substitutional Ru on Al sites at the Σ3 (111)[11̄0] STGB in CsCl-structured NiAl, 7.04 at/nm² of solute
functional: DFT (r2SCAN)
minimum Ru-Ni distance: 2.60 Å
minimum Ru-Al distance: 2.79 Å
net atomic charge of the Ru solute from Bader analysis: -0.67 e
expansion normal to the boundary relative to the clean boundary: -0.07 Å